Simulation summary

monoclinic ordered Ba<sub>1.5</sub>Sr<sub>0.5</sub>Pd (C2/m, no. 12) / r²SCAN+rVV10 / average Bader charge of Ba: 0.85 e / average Bader charge of Sr: 0.87 e / average Bader charge of Pd: -1.71 e
rhombohedral La<sub>8</sub>P<sub>3</sub>SeS<sub>4</sub> (R-3m, no. 166) / r²SCAN+rVV10 / average Bader charge of La: 1.63 e / average Bader charge of P: -1.85 e / average Bader charge of Se: -1.44 e / average Bader charge of S: -1.51 e
orthorhombic ScIrZn<sub>2</sub> (Pmmn, no. 59) / r2SCAN meta-GGA / average Bader charge of Sc: 1.58 e / average Bader charge of Ir: -1.57 e / average Bader charge of Zn: 0.00 e
monoclinic Y<sub>2</sub>Al<sub>2</sub>Ge<sub>3</sub> (C2/m, no. 12) / r2SCAN meta-GGA / average Bader charge of Y: 1.64 e / average Bader charge of Al: 1.61 e / average Bader charge of Ge: -2.17 e